DFT results

compound	case	theory	remark	initial-state contribution to the Zn 1s binding energy shift from the average over Zn atoms in the defect-free film [eV]	initial-state ΔBE(Zn 1s) vs. the same atom without the defect [eV]
amorphous Ga-Zn oxide (Ga:Zn = 1:5)	Zn atom (bonded to 4 O; 2.57 Å from the defect) at an O vacancy holding one H (charge -1; as H on metal; the missing O was bonded to 1 Ga and 3 Zn; nearest metals Ga at 1.6 Å, Zn at 1.7 Å, Zn at 2.1 Å, Zn at 2.2 Å and Zn at 3.0 Å)	r2SCAN	not checked against measurements; a learned potential made the glass; it may ionize in a larger cell; metals trap two of the electrons, and in HSE06 such forms are almost never as stable as charge +1; without the cell's charged background, about 0.2 eV higher per unit of positive charge; with the core hole its sign may differ	0.06	-0.07
amorphous InGaZnO_x (In/Ga/Zn molar ratio 1/3/2)	Zn atom (bonded to 4 O; 2.14 Å from the defect) at an O vacancy (charge +2; the missing O was bonded to 1 In, 1 Ga and 2 Zn; nearest metals Ga at 2.0 Å, Zn at 2.1 Å, Zn at 2.5 Å, In at 2.7 Å and Ga at 3.5 Å)	r2SCAN	not checked against measurements; a learned potential made the glass; includes a lasting rearrangement of the glass; without the cell's charged background, about 0.2 eV higher per unit of positive charge; with the core hole its sign may differ	0.26	0.49
amorphous indium-zinc oxide (1:5 In:Zn)	Zn atom (bonded to 4 O; 3.85 Å from the defect) at an O vacancy holding one H (charge +1; as H on metal; the missing O was bonded to 2 In and 2 Zn; nearest metals Zn at 2.0 Å, Zn at 2.0 Å, In at 2.2 Å, In at 2.9 Å and Zn at 3.2 Å)	r2SCAN	not checked against measurements; a learned potential made the glass; without the cell's charged background, about 0.2 eV higher per unit of positive charge; with the core hole its sign may differ	-0.05	0.18
a-InGaZnO₄ obtained at a quenching rate of 3 K ps⁻¹	Zn atom (bonded to 4 O; to 5 O without the defect; 3.83 Å from the defect) at an O vacancy holding two H (charge +2; as one H on metal and a hydroxyl; the missing O was bonded to 2 In and 2 Zn; nearest metals In at 2.1 Å, In at 2.1 Å, Zn at 2.2 Å, Zn at 2.5 Å and Ga at 3.4 Å)	r2SCAN	not checked against measurements; a learned potential made the glass; without the cell's charged background, about 0.2 eV higher per unit of positive charge; with the core hole its sign may differ	0.34	0.49